Within PBEsol, quasi-harmonic to first order, rocksalt ZrAs is found to have a mean linear CTE (300–1000 K, PBEsol) of 10.8 ppm/°C, a mean linear thermal expansivity at 300 K calculated with the PBEsol functional of 10.3 ppm/°C, a Grüneisen γ (PBEsol, 300 K) of 1.95 and a PBEsol thermal pressure coefficient at 300 K of 3.92 MPa/K.
Within PBEsol, quasi-harmonic to first order, the cerium ruthenium carbide CeRuC2 (Cmcm) is found to have a mean linear CTE (300–1000 K, PBEsol) of 7.5 ppm/°C, a mean linear thermal expansivity at 300 K calculated with the PBEsol functional of 6.3 ppm/°C, a Grüneisen γ (PBEsol, 300 K) of 1.34 and a PBEsol thermal pressure coefficient at 300 K of 3.35 MPa/K.
Within PBEsol, quasi-harmonic to first order, rocksalt SnSb is found to have a mean linear CTE (300–1000 K, PBEsol) of 17.0 ppm/°C, a mean linear thermal expansivity at 300 K calculated with the PBEsol functional of 16.6 ppm/°C, a Grüneisen γ (PBEsol, 300 K) of 1.98 and a PBEsol thermal pressure coefficient at 300 K of 2.89 MPa/K. Measurements on SnSb (phase not stated) find a linear thermal expansion coefficient of 15.8 10⁻⁶/K (298 K).